## B2PN (space group P-4m2), -0.8% biaxial strain in the (001) plane
hybrid DFT (HSE06) results
theoretical smallest direct gap: 1.394 eV